Simulation summary

a free-standing (110) film of 8 cation layers cut from polar orthorhombic (Pca21) HfO2 (polar axis c, bare) was studied in one-shot HSE06 on r²SCAN+rVV10 orbitals and geometries (remark: not checked against measurements; the k-mesh can miss a band edge), where its EA (bulk band edge, mean of both faces) equals 0.72 eV.
Within r²SCAN+rVV10, a vacuum-separated ZrO2 (-101) slab containing 8 cation layers and constructed from the monoclinic structure (space group P21/c) (each surface carrying 5 added H2O per 35 Å²) (remark: not checked against measurements; some molecules are loosely bound and turn easily; sensitive to the arrangement of H; the k-mesh can miss a band edge) is found to have an EA (bulk band edge, mean of both faces) of 2.10 eV.
a vacuum-separated Hf0.5Zr0.5O2 (101) slab containing 5 cation planes and constructed from the tetragonal structure (space group P42/nmc) (clean film at a biaxial strain of -1.5%, Hf planes alternating with Zr planes, indexed to a 3.6 × 3.6 × 5.2 Å bulk cell) was studied in r²SCAN+rVV10 (remark: not checked against measurements; the k-mesh can miss a band edge), where its electron affinity from the bulk CBM at the positive polar surface equals 2.88 eV and its bulk-based EA of the negatively polarized surface equals 2.94 eV.
Within r²SCAN+rVV10, a free-standing (0001) film of 4 cation layers cut from hexagonal (P-3m1) La2O3 (Miller indices referred to a 3.9 × 3.9 × 6.1 Å cell, clean surface) (remark: not checked against measurements; the k-mesh can miss a band edge) is found to have an EA (bulk band edge, mean of both faces) of 1.42 eV.
Within r²SCAN+rVV10, a free-standing (110) film of 8 cation layers cut from zinc blende (F-43m) AlN (indexed on a 4.4 × 4.4 × 4.4 Å cell, bare) (remark: not checked against measurements; the k-mesh can miss a band edge) is found to have an EA (bulk band edge, mean of both faces) of 2.58 eV.
a (110) slab in vacuum with 6 cation layers cleaved from bulk α-PbO2-type TiO2 (space group Pbcn) (Miller indices referred to a 4.5 × 5.5 × 4.9 Å cell, clean surface) was studied in r²SCAN+rVV10 (remark: not checked against measurements; the k-mesh can miss a band edge), where its EA (bulk band edge, mean of both faces) equals 4.46 eV.
a free-standing (110) film of 8 cation layers cut from cubic (fluorite, Fm-3m) CeO2 (with 1 × (O replaced by 2 Cl) on each face per 42 Å² cell) was studied in one-shot HSE06 on r²SCAN+rVV10 orbitals and geometries (remark: not checked against measurements; one-shot gaps come out too wide in this compound; the k-mesh can miss a band edge), where its EA (bulk band edge, mean of both faces) equals 4.75 eV.